Formula & Space group & System & Theory & Remark & Result \\
\hline
dissociative attachment process e + PH$_2$(SH) → H + PH(SH)⁻ in the gas phase & - & - & ωB97M-V//ωB97X-D3(BJ) & not checked against measurements & minimum energy thermochemically required for the reaction at 0 K 1.88 eV \\
GaN (wurtzite), Sc content 25% of all cation sites, Sc in alternate (0001) layers only & - & stress-free, Ga36Sc12N48 cell & DFT (LDA) & not checked against measurements & k_t² 4.5 % \\
aqueous species VO$_2$F(OH)⁻ & - & tetrahedral, singlet & B3LYP-D4/C-PCM with 12 explicit outer waters & - & av. V–F bond distance 1.797 angstrom; average V–O(oxo) bond length 1.629 angstrom; ⟨r(V–O$_{OH}$)⟩ 1.794 angstrom; number of H-bonds donated to outer-shell waters 1; hydrogen-bond number N$_{HB}$ (donor: outer waters, acceptor: solute) 5 \\
gaseous CuMe2 & - & name: dimethylcopper & PBE0-D3(BJ)//ωB97X-D3(BJ) & not checked against measurements; the double hybrid and the other functionals disagree & EA_v 1.14 eV; adiabatic electron affinity E$_{ea}$ 2.10 eV; vertical photodetachment energy of the anion 2.37 eV \\
bixbyite In$_2$O$_3$ & - & lanthanum-on-indium substitution, C2-symmetric In site, neutral & HSE06 (partly with r2SCAN force constants) + T-matrix and Boltzmann transport & the same calculation in r2SCAN missed its lab check & defect concentration for a 10% reduction in lattice thermal conductivity at 300 K 9.9e+19 cm⁻³ \\
H at an interstitial site in amorphous In-Ga-Zn oxide (In:Ga:Zn = 2:2:1 at. ratio) & - & mean over 3 sites with 1 In around the site, Fermi level at the conduction band minimum, against ½H2 & DFT-HSE06 & a learned potential made the glass; not checked against measurements & defect formation energy for q = -1, with only the hydride counted at q = -1 1.09 eV \\
HNEt2 adsorbed on α-quartz SiO2(0001) with 9.7 geminal silanols per nm² & - & coverage 0.70 per nm², intact & r2SCAN+rVV10 & this method missed its lab check; at best metastable, as a reacted form is lower in r2SCAN+rVV10 & adsorption energy, defined as E(adsorbate/surface) − E(surface) − E(free adsorbate) -0.83 eV \\
Hf(NH)F4 adsorbed on HfN(100) exposing both Hf and N atoms & - & - & rev-vdW-DF2 & the program warned about an electronic state & minimum adsorbate–surface Hf–N distance 2.39 angstrom; minimum Hf-Hf bond length between adsorbate and surface 3.25 angstrom; minimum adsorbate–surface F–Hf distance 2.11 angstrom; minimum adsorbate–surface N–Hf distance 2.08 angstrom; maximum Hf–F bond distance in the adsorbate 2.20 angstrom; d(Hf–N) in the adsorbate 2.00 angstrom \\
Ir & Fm$\bar{3}$m & freestanding (111) thin film (t = 1.78 nm), 8 atomic layers, with 7.8 O atoms/nm² adsorbed in an ordered layer on the top face, 300 K, current along [10-1] & RPBE on rescaled r2SCAN geometries & not checked against measurements & ballistic-limit G/W (chemical potential shift Δμ = -0.2 eV) 32.8 G₀/nm; ballistic-limit G/W (chemical potential shift Δμ = -0.1 eV) 32.0 G₀/nm; ballistic-limit G/W (chemical potential shift Δμ = +0.1 eV) 31.4 G₀/nm; ballistic-limit G/W (chemical potential shift Δμ = +0.2 eV) 31.0 G₀/nm \\
ZrO2 & P42/nmc & Ge on Zr's site & DFT-r2SCAN & this charge state isn't settled & QTAIM charge of the Ge atom with the defect in the +4 charge state 2.47 e; QTAIM charge of the Ge atom with the defect in the +2 charge state 2.47 e \\
gas-phase ion-pair formation e⁻ + InMe2(hfac) → InMe(hfac)⁺ + CH3⁻ + e⁻ & - & hfac: hexafluoroacetylacetonato & ωB97M-V//ωB97X-D3(BJ) & not checked against measurements & minimum energy thermochemically required for the reaction at 0 K 9.46 eV \\
Ge dangling bond (backed by three O) with added H near the interface of nitrided GeO2 on Ge(001) & - & 5.1 Å into the amorphous GeO2 from interface 1 & DFT-HSE06 & one site in one model & net magnetic moment (spin only) in charge state 0 0.00 μ_B \\
Ga(OH)$_2$(H$_2$O)-SbH$_2$ + H$_2$O$_2$ reaction in water (Ga–Sb bond oxidation, cluster model of GaSb) & - & 3 further explicit waters, etchant at 1 mol/L, multistep oxidation & ωB97M-V/SMD//B3LYP-D4 & this method missed its lab check; probably too high, as this functional overestimates saddles with a long O-O bond; includes the metal's uptake of water; the metal may hold too few waters & Gibbs energy of the second transition state relative to the separated reactants (Ga-O forms, Sb-O forms, Ga-Sb breaks and O-O breaks, 25 °C) 108.6 kJ/mol \\
Co_i in a-SiOCN:H (11% H) & - & charge +1, Fermi level at mid-gap, mean over cells' lowest sites & HSE06 on r2SCAN geometries & not checked against measurements; the glass is a bond-switching model & dissolution energy with respect to a free Co atom -1.47 eV \\
3-cation-layer free-standing (110) slab of NaCl-type GaN (Fm-3m) & - & bare & r2SCAN+rVV10 & this method missed its lab check & percentage change from bulk in the separation of cation layers 1 and 2 (labelled from the surface inwards, mean of upper and lower faces) -3.0 % \\
sinoite (Si$_2$ON$_2$) & - & molybdenum-on-silicon substitution, with the pure elements as reservoirs & DFT-HSE06 & a hybrid suits this metal reservoir poorly; not checked against measurements & formation energy for E$_F$ in the middle of the band gap 4.55 eV; favoured charge state with the Fermi energy at the middle of the band gap 0.00 e; charge-state +2 formation energy (E$_F$ at the VB maximum) 1.32 eV; charge-state +1 formation energy (E$_F$ at the VB maximum) 2.23 eV; charge-state 0 formation energy (E$_F$ at the VB maximum) 4.55 eV; charge-state -1 formation energy (E$_F$ at the VB maximum) 9.38 eV \\
aqueous cleavage of the Si-O bond of Si(CH3)3-OSi(OH)3 (a cluster model of a silylated oxide or low-k film) by H2SO4 & - & 3 further explicit waters, etchant at 1 mol/L, its parts already together, direct path with no adduct & LC-ωPBE-D3(BJ)/SMD//B3LYP-D4 & this method missed its lab check; the change with temperature is unreliable & base-10 logarithm of the per-bond Eyring rate in s⁻¹ at 80 °C and a pre-associated etchant concentration of 1 mol L⁻¹ -3.7; base-10 logarithm of the per-bond Eyring rate in s⁻¹ at 160 °C and a pre-associated etchant concentration of 1 mol L⁻¹ -2.4 \\
monoclinic HfO$_2$ (P21/c) with Al on 6.25% of its metal sites, 1.56% of its O sites vacant as charge compensation and an extra 1.56% vacant without it & - & stress-free, one quasi-random Hf30Al2O62 cell & DFT-r2SCAN & not checked against measurements & relative energy (polar Pca2_1 phase = 0) -39.8 meV per formula unit \\
In$_2$RuLi & Fm$\bar{3}$m & - & DFT-r2SCAN & not checked against measurements & ballistic conductance per unit area across the (001) plane 0.768 ×10¹⁵ S/m²; ballistic conductance per unit area across the (110) plane 0.756 ×10¹⁵ S/m²; ballistic conductance per unit area across the (111) plane 0.744 ×10¹⁵ S/m²; ⟨G/A⟩ in the ballistic limit, averaged over all plane normals 0.759 ×10¹⁵ S/m² \\
interfacial oxygen interstitial in coincidence-matched CoSi$_2$(111)/Ru(0001) with the CoSi$_2$ slab terminated by Si & - & one solute atom per 0.86 nm², matched at 7:13 surface cells, rotated by 5.2°, Ru strained by 2% and 2% & RPBE & the same calculation in r2SCAN missed its lab check; an idealized interface, with no sites tried inside the Ru; the conductor would break within itself first & Rice-Wang strengthening energy per solute atom (positive = strengthening, negative = embrittling), solute remaining on the Ru surface -1.36 eV \\
L12 YPd3 & Pm-3m & r2SCAN structure & r2SCAN + Boltzmann transport with a constant mean free path & this method missed its lab check & ordinary low-field Hall coefficient R$_H$ at 295 K (negative for electrons) 1.36 ×10⁻¹⁰ m³/C \\
Si nitride Si-N bond cleavage by HF$_2$⁻ (Si(OH)$_3$-NHSiH$_3$ cluster, aqueous phase) & - & 3 further explicit waters, etchant at 1 mol/L, associative path & ωB97M-V/SMD//B3LYP-D4 & this method missed its lab check & ΔE$_{elec}$ of the reactant complex vs. separated reactants -56.6 kJ mol⁻¹; ΔE$_{el}$(separated reactants → TS1, Si–F formation + H transfer) -22.3 kJ mol⁻¹; electronic energy of the first intermediate (adduct) relative to the separated reactants -45.3 kJ mol⁻¹; ΔE$_{elec}$ of transition state TS2 (2-fold H transfer) vs. separated reactants -22.1 kJ mol⁻¹; E$_{elec}$ rel. to isolated reactants (2nd intermediate, adduct) -84.2 kJ mol⁻¹; E$_{elec}$(TS3, Si–N cleavage) − ΣE_elec(isolated reactants) -62.8 kJ mol⁻¹ \\
gaseous tBuNHNH2⁺ & - & doublet, cation of: tert-butylhydrazine & ωB97X-D3(BJ) & - & E$_{ZPE}$ 4.527 eV \\
Si & - & germanium–zinc defect pair (Ge$_{Si}$–Zn$_{Si}$), charge -1, spin 1/2, about Cs symmetry, nucleus: Si with 4 Si at 2.35 to 2.36 Å, 3.81 Å from the atom with the most spin & DFT-HSE06 & sensitive to the k-mesh & Voronoi spin population of the atom 0.032 electrons; site-projected net spin of s character (PAW sphere) 0.002 electrons; N$_p$↑ − N$_p$↓ in the atom's PAW sphere 0.013 electrons; atomic d spin population ρ$_d$ (PAW sphere) 0.001 electrons \\